DFT results

Task: estimate the HISS result for an O vacancy–H complex near the amorphous Al2O3/bixbyite In2O3(001) interface (0.0 Å into the bixbyite In2O3 from interface 1) (remark: one site in one model; the passivant doesn't stay bonded at the defect; a nearby site is lower; a lower state of another sort isn't counted; not checked against measurements).
Answer: ΔEr (exothermic if negative) for passivation with H2 molecules as the atom source or sink, at εF = midgap of In2O3 (bixbyite) -1.44 eV

Q: What does r2SCAN-D4//ωB97X-D3(BJ) give for the gas-phase ligand exchange RhCl3 + BH3 → RhHCl2 + BH2Cl (remark: not checked against measurements; a ground state's spin is unsure; part of the path wasn't followed, so the barrier may be higher)?
A: The 298 K enthalpy of the transition structure for elementary step 1 of 2 on the singlet PES relative to infinitely separated reactants is -151.5 kJ mol⁻¹.

Task: estimate the r2SCAN+rVV10//rev-vdW-DF2 result for the step in which adsorbed Rh(CH2CHCH2)(CO)2 and adsorbed O react to give adsorbed Rh(CO)2 and adsorbed CH2CHCH2O on Rh(111) (remark: the same calculation in rev-vdW-DF2 missed its lab check; the saddle is only one stage's, and another may be higher; DFT didn't follow the whole path; the slab's lower magnetic state isn't used).
Answer: ETS − EIS, with the reactants adsorbed separately as the initial state 1.74 eV

Q: What does r2SCAN give for an O atom (bonded to 2 In and 1 Ga; 3.09 Å from the defect) at an O vacancy (charge 0; the missing O was bonded to 1 In, 1 Ga and 2 Zn; nearest metals Ga at 1.6 Å, Zn at 1.8 Å, In at 2.2 Å, Zn at 2.6 Å and Ga at 3.5 Å) in low-density amorphous structure of InGaZnO4 at 5.53 grams per cubic centimetre (remark: not checked against measurements; a learned potential made the glass; with the core hole its sign may differ)?
A: The O 1s XPS binding energy shift (initial-state approximation) referenced to the mean of all O sites in the defect-free film is 0.06 eV and the initial-state ΔBE(O 1s) vs. the same atom without the defect is -0.11 eV.